First-principles data

[PBE+D3(BJ)] Cu1 Se1 (#129), two-dimensional (2D) nanosheet, 1 layer: density of states within about 0.2 eV of the Fermi energy = 0.634 states/eV per atom
[LDA] N3 Nb1 Ta2 (#190), (10-10) slab, 4.5 Å film: density of states within about 0.2 eV of the Fermi energy = 0.928 states/eV per atom
[GGA-PBEsol] RhAl, (110) film, about 8 Å thick, with Zr for the outermost Al: density of states within about 0.2 eV of the Fermi energy = 0.615 states/eV per atom
[GGA-PBEsol] Ni1 Pd1 Si4 (#166), (11-20) slab, 7.9 Å film: density of states within about 0.2 eV of the Fermi energy = 0.287 states/eV per atom